{"compound": "α-cristobalite SiO2(101) with 4.9 single silanols per nm²", "system": "band of the rock of CH3 bonded to C (mixed with the rock of CH3 bonded to N; the highest in wavenumber of 3 such; 4 modes per cell) at the reacting site after the step O-H* + Hf(NEtMe)4 → O-Hf(NEtMe)3* + HNEtMe, 1.6 nm² cell", "method": "r2SCAN+rVV10", "remark": "the product may have lower forms", "portion of the band attributable to the stated motion [%]": 36}
{"compound": "Si vacancy (V_Si) near the SiO₂/4H-SiC(11̄00) interface", "system": "in 4H-SiC, 3.8 Å from interface 2, site coordinated by 4 C", "method": "HSE06", "remark": "one site in one model; one charge is only metastable; this method missed its lab check", "vertical -3 → -4 trap level referenced to the VBM of 4H-SiC [eV]": 3.73, "E(q = -4, geometry of q = -3) − E(q = -4, relaxed geometry) [eV]": 0.40, "vertical -4 → -3 trap level referenced to the VBM of 4H-SiC [eV]": 2.98, "E(q = -3, geometry of q = -4) − E(q = -3, relaxed geometry) [eV]": 0.36, "1D configuration coordinate offset ΔQ, charge states -3/-4 [amu^½ Å]": 0.8}
{"compound": "alpha-Al₂O₃", "space_group": "R3̄c", "system": "Al-site Tc, lowest-energy configuration for each charge state", "method": "HSE06", "remark": "not checked against measurements", "relaxation volume in charge state 0 [Å³]": 7.6}
{"compound": "Ge(100)-2×1 with the dangling bond of every dimer atom saturated by one Br", "system": "etch step F2(g) → 2 F (near the surface, with no covalent bond to it), with none of the surface's bonds parted (the first reaction of F2 near the Ge-Ge dimer bond of (*Ge)2(*GeBr)GeBr), A_cell = 1.28 nm²", "method": "HSE06-D3(BJ)//r2SCAN+rVV10", "remark": "its k-points omit Γ, so the gap may be too wide", "calculated gap between the highest occupied and lowest unoccupied levels of the thin slab before reaction, including surface states [eV]": 1.64, "E_HOMO (slab, before reaction, vs. vacuum) [eV]": -6.29, "position of the slab's lowest empty level prior to reaction, with the vacuum level set to zero [eV]": -4.66}
{"compound": "Si(111) with a single fluorine atom chemisorbed on each first-layer silicon atom", "system": "etch step (*Si)2SiF2 + Br2(g) → (*Si)SiBrF2 + *SiBr (Br2 breaking the Si-Si back bond; once the site has reacted with 1 F2), A_cell = 1.15 nm²", "method": "HSE06-D3(BJ)//r2SCAN+rVV10", "remark": "an adsorbed atom starts beneath the surface; its k-points omit Γ, so the gap may be too wide", "calculated gap between the highest occupied and lowest unoccupied levels of the thin slab before reaction, including surface states [eV]": 1.90, "E_HOMO (slab, before reaction, vs. vacuum) [eV]": -7.36, "position of the slab's lowest empty level prior to reaction, with the vacuum level set to zero [eV]": -5.45}
{"compound": "gaseous iodine pentafluoride (IF5)", "system": "F atom (bonded to I; F-I 1.89 Å; one of 4 alike), isolated, in vacuum", "method": "all-electron r2SCAN ΔSCF on r2SCAN+rVV10 geometries", "F 1s BE shift (reference: F attached to H in HF vapor) [eV]": -1.46}
{"compound": "reaction AlCpI* → AlI* + (Cp)* on Al-terminated NiAl(100)", "method": "RPBE//rev-vdW-DF2", "remark": "an adsorbate's ring lies on the surface, and has nearly left its metal; the barrier may be far too high, as the path may not begin at the reactant's lowest pose; further bonds break past the saddle", "barrier height from the adsorbed reactant to the transition state [eV]": 0.41}
{"compound": "a-InZnO (In:Zn = 1:2)", "system": "Zn atom (bonded to 4 O; 3.95 Å from the defect) at an O vacancy (charge +2; the missing O was bonded to 4 Zn; nearest metals Zn at 2.0 Å, Zn at 2.1 Å, Zn at 2.3 Å, Zn at 2.5 Å and Zn at 3.5 Å)", "method": "r²SCAN", "remark": "not checked against measurements; a learned potential made the glass; includes a lasting rearrangement of the glass; without the cell's charged background, about 0.2 eV higher per unit of positive charge; with the core hole its sign may differ", "Zn 1s BE shift (initial state only) vs. mean Zn BE of the defect-free film [eV]": 0.10, "initial-state contribution to the Zn 1s binding energy shift, referenced to the same atom with no defect present [eV]": -0.19}